Simulation summary

W3TiS8 (P-6m2) | rev-vdW-DF2 | computed band gap 0.00 eV
Na₂SiMoN₄ (I-4), under biaxial strain of +3% in the (001) plane | HSE06 | computed band gap 3.49 eV